* monoclinic H2 Nb1 O6 U1 [P21]: r2SCAN+rVV10 (remark: the magnetic order is undecided) maximum local magnetic moment 0.86 μ_B, saturation magnetization 0.00 T, lowest energy among non-FM spin configurations, referenced to FM -0.5 meV per magnetic atom
* tetragonal As3 La2 P1 Rh4 [P-4m2]: r2SCAN maximum local magnetic moment 0.28 μ_B, saturation magnetization 0.00 T, magnitude of the spin polarization at the Fermi level 0.0 %, lowest energy among non-FM spin configurations, referenced to FM -1 meV per magnetic atom
* orthorhombic Cu1 Na6 O6 Pd2 [Immm]: r2SCAN maximum local magnetic moment 0.63 μ_B, saturation magnetization 0.00 T, lowest energy among non-FM spin configurations, referenced to FM -1.9 meV per magnetic atom
* rhombohedral Cu2 Ni3 O5 [R-3m]: r2SCAN maximum local magnetic moment 1.57 μ_B, saturation magnetization 0.00 T, magnitude of the spin polarization at the Fermi level 100 %, lowest energy among non-FM spin configurations, referenced to FM -60 meV per magnetic atom
* rhombohedral Gd1 I6 La1 [R-3]: r2SCAN+rVV10 maximum local magnetic moment 7.01 μ_B, saturation magnetization 0.21 T, lowest energy among non-FM spin configurations, referenced to FM 0.0 meV per magnetic atom
* orthorhombic Cl5 Co2 H1 K2 [Pmm2]: r2SCAN+U+rVV10 maximum local magnetic moment 2.29 μ_B, saturation magnetization 0.00 T, lowest energy among non-FM spin configurations, referenced to FM -121 meV per magnetic atom
* triclinic Gd3 S5 [P1]: PBE maximum local magnetic moment 6.91 μ_B, saturation magnetization 0.00 T, lowest energy among non-FM spin configurations, referenced to FM -2.2 meV per magnetic atom
* monoclinic Co2 Fe2 Li3 O8 [C2/m]: r2SCAN+U maximum local magnetic moment 3.99 μ_B, saturation magnetization 0.62 T